First-principles data

formula, space group, functional, remark, result, experimental value
Mg2Pd3O8, C2/m, r²SCAN, -, mean Bader charge (Mg) 1.76 e; mean Bader charge (Pd) 1.50 e; mean Bader charge (O) -1.00 e, -
tetragonal Ag3 Al1 Ca2 Zn4, "P-4m2, #115", r²SCAN, -, permittivity at 633 nm (ε1) -19; permittivity at 633 nm (ε2) 9.0, -
cubic hafnium dodecaboride, "Fm-3m, #225", r²SCAN, -, nearest neighbours (B–B) 1.67 Å; nearest neighbours (Hf–B) 2.74 Å, -
cubic Mn2 Ta1, "Fd-3m, #227", r²SCAN, -, interband ε2 (3 eV) 22; interband ε2 (5 eV) 11, -
monoclinic C6H16I2N2Pt, "C2/c, #15", r2SCAN+rVV10 shifted to the HSE06 gap, -, refractive index at 589 nm (at 29° from c) 1.79; refractive index at 589 nm (at 46° from a) 1.95; refractive index at 589 nm (along b) 2.01, -
tetragonal thallous fluoride, "P4/nmm, #129", r2SCAN + SOC, -, valence spin splitting 0.00 meV; valence spin splitting coefficient α 0.00 eV Å; conduction spin splitting 0.00 meV; conduction spin splitting coefficient α 0.00 eV Å, -
trigonal O9 Ru2 Sr4, "P321, #150", r²SCAN, -, bulk over shear modulus 1.97; longitudinal sound speed 5.48 km/s; transverse sound speed 3.01 km/s; mean sound speed 3.36 km/s; Debye temperature 409 K; minimum lattice thermal conductivity 1.1 W/(m K), -
monoclinic Cr3 Na2 Se4 Te2, "C2/m, #12", r²SCAN, -, nearest neighbours (Cr–Se) 2.53 Å; nearest neighbours (Cr–Te) 2.74 Å; nearest neighbours (Na–Se) 2.94 Å, -
TiNbMoRh, P4mm, r²SCAN, -, "electrons per atom (filled shells, Rh 4d) 8.3; band centre from the Fermi level (filled shells, Rh 4d) -3.28 eV", -
hillite Ca2Zn(PO4)2·2H2O, -, r²SCAN, -, energy above hull 0.0 meV/atom; cohesive energy 4.91 eV/atom; density 3.33 g/cm³, -
trigonal Cu1 Mn2 O6, "P-31m, #162", HSE, -, sizes of the largest moments within atomic spheres (Mn) 2.61 μB; sizes of the largest moments within atomic spheres (Cu) 0.54 μB; sizes of the largest moments within atomic spheres (O) 0.12 μB, -
monoclinic Ho1 Na2 S4 Tb1, "P2/m, #10", r²SCAN, -, mean electron mass 0.57 electron masses, -
monoclinic zinc manganite, "Cm, #8", r2SCAN+U, -, energy of formation -1.9 eV per atom, "ZnMn2O4 (hetaerolite, I41/amd): formation enthalpy = -1337 kJ/mol, or -1.9796 eV/atom (298.15 K)"
CaCoGe2, Cmcm, r²SCAN, "metallic, and in good metals electrons carry most of the heat", bulk over shear modulus 2.85; longitudinal sound speed 4.85 km/s; transverse sound speed 2.37 km/s; mean sound speed 2.66 km/s; Debye temperature 302 K; minimum lattice thermal conductivity 0.77 W/(m K), -
tetragonal Rh1 Ru2 Y3, "P4/mmm, #123", r²SCAN, -, interband ε2 (0.5 eV) 63; interband ε2 (0.75 eV) 21; interband ε2 (1 eV) 9.5; interband ε2 (1.25 eV) 12; interband ε2 (1.5 eV) 12; interband ε2 (2 eV) 11, -
orthorhombic Al1 Au1 Pd4, "Cmmm, #65", r²SCAN, -, interband ε2 (3 eV) 11; interband ε2 (5 eV) 4.9, -
hexagonal Pt1 Sn1 Tb1, "P-62m, #189", r²SCAN, -, states at Fermi level with spin-orbit coupling 0.29 per eV per atom, -
hexagonal Cu1 Mg1 Sr1, "P-62m, #189", r²SCAN, -, interband ε2 (0.5 eV) 93; interband ε2 (0.75 eV) 47; interband ε2 (1 eV) 28; interband ε2 (1.25 eV) 20; interband ε2 (1.5 eV) 17; interband ε2 (2 eV) 8.2, -
YRuF6, R-3, r²SCAN, -, hole mass (in the ab plane) 20 m_e; hole mass (along c) 10 m_e, -
orthorhombic B3 C2 La2, "Cmmm, #65", r²SCAN, -, mean interband ε2 from 800 to 2500 nm 13, -
PdAu2Zn, P4/mmm, r²SCAN, -, nearest neighbours (Au–Au) 2.80 Å; nearest neighbours (Pd–Zn) 2.80 Å, -
PdPt12Cu3, P4/mmm, r²SCAN, -, unscreened plasma energy of free electrons 5.78 eV; least unscreened plasma energy over polarisations 5.56 eV; plasmonic quality −ε1/ε2 at 633 nm 0.92; sunlight absorbed by an opaque piece 22 %; daylight through a 10 nm film 19 %; width of hyperbolic range 0.00 eV, -
cubic Cl8 In1 Li5, "F-43m, #216", r²SCAN, -, distance to the next valence band 0.00 eV, -
trigonal C1 Hf1 Se1 Zr1, "P-3m1, #164", r²SCAN, "metallic, and in good metals electrons carry most of the heat", bulk over shear modulus 1.42; longitudinal sound speed 5.84 km/s; transverse sound speed 3.52 km/s; mean sound speed 3.89 km/s; Debye temperature 458 K; minimum lattice thermal conductivity 1.1 W/(m K), -